Computed values

Crystal & Case & Theory & Remark & Stable charge with the Fermi level at the VBM of amorphous InGaZnO4 [e] & Stable charge with the Fermi level at the CBM of amorphous InGaZnO4 [e] \\
\hline
O-deficient site (V_O) with added H close to the a-SiO₂/a-InGaZnO₄ interface & distance from interface 1 into the amorphous InGaZnO₄: 2.2 Å & TASK & one site in one model; shallow levels aren't counted; the passivant doesn't stay bonded at the defect; includes a wider rearrangement of the stack; its depth differs with its charge & 3 & 1 \\